Calculated properties

| Formula | Space group | Method | Calculated band gap [eV] |
|---|---|---|---|
| GaAl3N3Sb | Amm2 | PBEsol | 0.00 |
| HfZrCS | P6_3mc | LDA+SOC | 0.00 |